Simulation summary

We ran PBEsol on HSE06 bands with spin–orbit coupling on wurtzite ZnTe and found that its one-third of the trace of the electron mobility tensor at 300 K is 1188 cm²/(V s), its electron mobility (⊥ c, 300 K) is 1112 cm²/(V s), its mobility of electrons parallel to the c axis at T = 300 K is 1340 cm²/(V s), its average electron mobility μe parallel to the strain plane at 300 K is 1112 cm²/(V s), its electron mobility perpendicular to the strained plane at 300 K is 1340 cm²/(V s) and its Tr(μh)/3 at T = 300 K is 150.2 cm²/(V s). In the lab, ZnTe (F-43m) shows an electron mobility of 330 cm²/(V s) (300 K, highest reported) and a hole mobility of 0.01 m²/(V s) (300 K, p-type). In the lab, ZnTe (sphalerite, F-43m) shows an electron mobility of 340 cm²/(V s) (298 K). In the lab, ZnTe (zincblende, F-43m) shows an electron mobility of 330 cm²/(V s).

We ran PBE0 on PbHg2ZnTe3S in Pmm2, no. 25 and found that its V/N is 33.8 Å³ per atom.

We ran HSE06 on EuFCl in P4/nmm and found that its V/N is 20.0 Å³ per atom.

We ran SevenNet-l3i5 (machine-learned potential) on SrAgO2 in P4/mmm, no. 123 (+1.6% uniaxial strain parallel to [001]) and found that its V/N is 15.7 Å³ per atom.